Calculations on TaZrCN (space group R3m) with GGA-PBEsol yield a volume of 11.4 Å³/atom.

Calculations on FeCo3 (space group P4/mmm) (-1% biaxial strain in the (001) plane) with MACE-MPA-0 (machine-learned potential) (remark: doubtful: it relaxed to a cell whose proportions differ from the given one's by over 8%) yield an energy relative to the unstrained cell of 0.556 meV/atom and a mean in-plane stress, positive in tension of -0.786 GPa.

Calculations on BaK2S2 (space group P-3m1) with HSE06@PBE yield a calculated smallest direct gap of 3.829 eV.

With PBE+D3(BJ), we obtain for 3R-WS2 (at 1.5 GPa) a lattice constant a of 3.145 Å, a lattice constant c of 17.75 Å, a density of 8.122 g/cm³, a mean distance to the nearest neighbour of 2.403 Å, a shortest distance from W to its first shell of neighbours of 2.402 Å and a longest distance from W to its first shell of neighbours of 2.404 Å. When WS2 (3R, R3m) at ambient pressure is measured, a = 3.162, c = 18.35 Å and the density is 7.73 g/cm³.

With HSE, we obtain for MgPb2S2Se (space group Imm2) (+1.5% biaxial strain in the (100) plane, other dimensions held) a calculated band gap of 1.28 eV.

Calculations on Y2ScAlO6 (space group P-6m2) (on the lattice of La2ScAlO6) with AM05 yield a mean electron mass of 1.04 m_e.

With rev-vdW-DF2, we obtain for TiPbCSn (space group P3m1) a volume of 20.9 Å³/atom.

Calculations on Ti5C2N3 (space group R-3m) (-2% biaxial strain in the (0001) plane) with GGA-PBEsol yield a strain normal to the (0001) plane of 1.176 %.

With GGA-PBEsol, we obtain for Na3Ag2F5 (space group R-3m) a volume of 13.1 Å³/atom.

With LDA (VWN), we obtain for Cd2HgS3 (space group I-4m2) (-2% biaxial strain in the (001) plane) a calculated smallest direct gap of 0.223 eV.

With SCAN, we obtain for La2ScAlO6 (space group R-3) (-1.6% biaxial strain in the (0001) plane) (remark: doubtful) a hole mass (harmonic mean over directions) of 1.767 m_e.

Calculations on Cu2NiO4 (space group Imma) (-1.5% biaxial strain in the (001) plane) with GGA-PBE yield a lattice constant a of 5.576 Å, a lattice constant b of 5.639 Å, a lattice constant c of 8.971 Å, a density of 5.882 g/cm³, a mean distance to the nearest neighbour of 1.921 Å and a shortest distance from O to its first shell of neighbours of 1.906 Å.